According to HSE, Al substituting for W in WP2 [C2/m] (1 in 12) has an energy of substitution of 1.7 eV.
At the GGA-PBEsol level, a neutral palladium-on-zinc antisite defect (4-fold site) in Ba2PdZn3Ga4 [P-4m2] (supercell size: 30 atoms, reference: pure elements) shows an E_f of -0.8 eV.
At the optB88-vdW level, Mg3Co4Si4 [I-43m] shows a N(E) within ~0.4 eV of EF of 0.414 states/eV per atom.
According to HSE, Hf6MnAs2 [P-62m] has a calculated electronic band gap of 0.0 eV.
At the WC level, Co3Ag (11-20) [P-6m2] (6.4 Å thick film) shows a N(E) within ~0.2 eV of EF of 0.946 states/eV per atom, a spin polarization P close to the Fermi level of -72.07 % and a maximum site-projected spin moment of 1.860 Bohr magnetons.
According to r²SCAN, Ni5Cu [P4/mmm] has a N(E) within ~0.2 eV of EF of 1.136 states/eV per atom, a spin polarization P close to the Fermi level of -72.57 % and a maximum site-projected spin moment of 0.783 Bohr magnetons.
At the HSE level, A15 Nb3Ir shows a N(E) within ~0.4 eV of EF of 0.498 states/eV per atom.
At the r²SCAN level, Pt substituting for Pd (next to 2 Bi, 2 Mn and 8 Pd) in MnPd6Bi [P4/mmm] (1 in 24) shows a lattice parameter along the a axis of 4.010 Å, a lattice parameter c of 7.983 Å, an average bond length at the dopant site (12 nearest neighbors) of 2.832 Å and a per-atom volume change ΔV/V0 of 0.055 %.